Simulation summary

r²SCAN run on C_Si defect near the polar-face SiO2/4H-SiC interface, 0.8 Å into the 4H-SiC from interface 1, the Si face, (0001), of 4H-SiC against SiO2, at a site bonded to 3 C + 1 O (remark: one site in one model; includes a wider rearrangement of the stack; its depth differs with its charge; the same calculation in HSE06 missed its lab check) finished: effective correlation energy U (negative for negative-U behavior), charge state +1 = -0.36 eV, effective correlation energy U (negative for negative-U behavior), charge state 0 = 2.38 eV
transition-state theory on ωB97M-V//r²SCAN+rVV10 run on amorphous Al2O3 surface bearing 7.2 OH groups per nm², reaction O-H* + SiMe(NMe2)3 → O-SiMe(NMe2)2* + HNMe2 (SiMe(NMe2)3 = tris(dimethylamino)(methyl)silane), surface cell area 1.11 nm², p = 10 Pa (remark: r2SCAN+rVV10 missed its lab check on sticking probabilities; a higher saddle may lie on the way; one patch of a glass that a learned potential made; the slab has a lower form) finished: Arrhenius E_a of the reaction from the adsorbed state at 250 °C = 0.83 eV, log k (base 10, k in s⁻¹) for the surface reaction from the adsorbed state at 250 °C = 3.7, log10(k_−1/s⁻¹) for the reverse step at 250 °C = 12.6, log10 γ (γ = reaction probability per collision) at 250 °C = -6.7